r2SCAN+rVV10 predicts that the etch step (*O)3Si(OSi(CH3)3) + HF(g) + HF(g) → (*O)2SiF(OSi(CH3)3) + *OH + HF(g) (HF breaking the Si-O back bond, with a second HF as the proton's relay) on noncrystalline SiO2 with a mixed termination of Me3SiO (2.1 per nm²) and OH (2.1 per nm²) (Si site, reactant r(Si-O) = 1.60, 1.60, 1.66, 1.66 Å, rupture of the 1.66 Å bond, A_cell = 1.45 nm²) (remark: this method missed its lab check on barriers; one patch of a glass that a learned potential made; one site of one small amorphous model; the reference surface relaxed to a lower form) has an activation barrier (from the adsorbed state) of 0.82 eV, a transition-state energy (relative to the separated reactants) of -0.17 eV and a reverse barrier (from the adsorbed products) of 1.33 eV. rev-vdW-DF2//r2SCAN+rVV10 gives the etch step (*Si)2(*SiH)Si• + Cl2(g) → (*Si)2(*SiH)SiCl + Cl(g) (the dangling bond taking Cl from Cl2) on (2×1) Si(100) with one hydrogen atom chemisorbed on each atom of the surface dimers (simulation box with 1.18 nm² in-plane area) (remark: r2SCAN+rVV10 missed its lab check on barriers; semilocal DFT tends to lower or remove radicals' barriers) an activation barrier (from the adsorbed state) of 0.02 eV. HSE06-D3(BJ)//r2SCAN+rVV10 gives the etch step (*Ge)(*GeH)2GeH + HBr(g) → (*GeH)2GeHBr + *GeH (HBr breaking the Ge-Ge back bond) on Ge(110), with one H on each top Ge atom (1.36 nm² cell) (remark: r2SCAN+rVV10 missed its lab check on barriers) an activation barrier (from the adsorbed state) of 2.02 eV, a transition-state energy (relative to the separated reactants) of 1.80 eV, a reverse barrier of 2.03 eV and an overall barrier (largest rise from any state to a later one) of 2.02 eV. r2SCAN+rVV10 predicts that the reaction SiH3* → SiH2* + H* (decomposition of an adsorbed fragment; the group's H moves to a surface Si atom that is three or more bonds from its site) at the two atoms of one dimer (Si-SiH3 and Si-H) on otherwise clean Si(001)-(2×1) with one subsurface Ge atom directly below the reaction site (slab model with a 2.36 nm² lateral cell) (remark: this method missed its lab check on barriers; a bare dimer is flat rather than buckled in some state; a spin crossing wasn't calculated; a structure isn't fully relaxed) has an activation barrier of 0.90 eV and a reverse barrier of 0.41 eV.